Computed values

| Formula | System | Method | Ground-state partial charge on arsenic from Bader analysis [e] | Δq_Bader(As) relative to the pristine bulk [e] |
|---|---|---|---|---|
| AsGa | Re-for-Ga substitution (ReGa), charge 0, atom: As with 1 Re at 2.40 Å and 3 Ga at 2.48 Å, 2.4 Å from the defect | r2SCAN meta-GGA | -0.55 | 0.12 |